1. Ta (space group Im-3m), in tension along [111], other stresses relaxed: RPBE (remark: not checked against measurements; in r2SCAN an instability sets in before the peak) engineering strain at the peak of the tensile stress–strain curve 35 %
2. interstitially incorporated Ir in amorphous Si3N4, mean over cells' lowest sites: PBEsol on r2SCAN geometries (remark: not checked against measurements; a learned potential made the glass; the guest binds to a flaw of the glass in some cells; this method may prefer other sites) (2+/+) thermodynamic transition level above the valence band edge 0.10 eV, (+/-) thermodynamic transition level above the valence band edge 1.05 eV
3. Mo(PF)F adsorbed on the Mo(110) surface: rev-vdW-DF2 q_Bader(ads) -0.98 e, adsorption-induced work function change at a coverage of one adsorbate per 1.12 nm² 0.14 eV, highest unscaled harmonic adsorbate frequency ω_max 693 1/cm
4. gas-phase dissociative electron attachment e⁻ + Hf(NMe2)2(OMe) → Hf(NMe2)(OMe)⁻ + NMe2: B2GP-PLYP-D3(BJ)//ωB97X-D3(BJ) (remark: not checked against measurements) thermochemical threshold at 0 K 3.73 eV
5. O_i in a-In-Ga-Zn-O (In:Ga:Zn = 5:1:3), at a site where it rests at charge 0 as a peroxide ion, with O bonded to Ga at 2.03 Å, Zn at 2.14 Å, In at 2.37 Å, and O bonded to Zn at 2.13 Å, Zn at 2.21 Å, In at 2.31 Å: HSE06 (relaxed in HSE06) (remark: a learned potential made the glass; not checked against measurements, and a related check on crystals missed; one site in one model) effective correlation energy U -0.57 eV
6. adsorbed Al(CH3) on the (10-11) surface of ruthenium, 0.93 nm² cell: rev-vdW-DF2 work function Φ at 6.5 nm⁻² 4.88 eV, mean Bader partial charge summed over each adsorbate, at 6.5 adsorbates per square nanometer 1.12 e, work function Φ at 7.6 nm⁻² 4.80 eV, mean Bader partial charge summed over each adsorbate, at 7.6 adsorbates per square nanometer 1.12 e, work function Φ at 8.6 nm⁻² 4.83 eV, mean Bader partial charge summed over each adsorbate, at 8.6 adsorbates per square nanometer 1.13 e
7. bare Ir(111), S atom (in OS; bonded to O, and to 2 Ir of the surface) of reacted SOCl2 (split into OS (on Ir) and 2 × Cl (on Ir)), coverage 0.98 per nm²: r2SCAN ΔSCF on r2SCAN+rVV10 geometries (remark: not checked against measurements; other products may be lower) work-function-corrected S 2p3/2 binding-energy shift (φ of the adsorbate-free surface added) relative to S coordinated by O and 2 Cl in the free SOCl2 molecule -5.47 eV, initial-state part of the S 2p3/2 shift (relative to S bonded to O and 2 Cl in gaseous SOCl2, after adding the adsorbate-free surface's work function) -1.78 eV, final-state (screening) part of the S 2p3/2 shift (relative to S bonded to O and 2 Cl in gaseous SOCl2, after adding the adsorbate-free surface's work function) -3.69 eV
8. antiparallel bilayer of WS2 on MoS2 sliding from AbA BaB to AbA CbC stacking, sites lettered from the bottom, anions in capitals, strained to a common lattice: r2SCAN+rVV10 (remark: not checked against measurements) energy barrier along the sliding pathway from the AbA BaB-stacked structure 21.38 meV per unit cell, sliding barrier per area (initial stacking AbA BaB) 2.453 meV/Å^2, activation energy for interlayer sliding from AbA CbC stacking 5.11 meV per unit cell, ideal interlayer shear strength for sliding from AbA BaB stacking 553 MPa